Computed values

amorphous Si3N4 surface with 4.3 NH2 nm⁻² and 4.3 NH nm⁻², reaction Ru(chd)(CO)3 → RuC9H8O3(NH2)* (in which the surface's Si-N bond parts, with what it took from the surface in brackets; Ru(chd)(CO)3 = tricarbonyl(1,3-cyclohexadiene)ruthenium) at a full inhibitor layer of acetic acid (bound by AcOH + NH2* → C2H3O2* + NH3; 4.3 per nm²), less one molecule per cell,, surface cell area 1.16 nm², p = 10 Pa by transition-state theory on r2SCAN+rVV10 (remark: not checked against measurements; its edge-sharing tetrahedra may be unusually reactive; one patch of a glass that a learned potential made; the product can fall back, so it assumes a further step that takes 1 s; the slab has a lower form; with estimated vibrations) → log10(net TOF / s⁻¹) at 150 °C, without competing reactions -11.0, log10(net TOF / s⁻¹) at 250 °C, without competing reactions -9.6, log10(net TOF / s⁻¹) at 350 °C, without competing reactions -9.2
AlCl3 adsorbed on bare β-Ga2O3(010), coverage 0.73 per nm², intact by r2SCAN+rVV10 (remark: not checked against measurements; the surface is metastable, as it has a lower form; at best metastable, as a reacted form is lower in r2SCAN+rVV10) → E_ads (vs. ½ Al2Cl6) -2.92 eV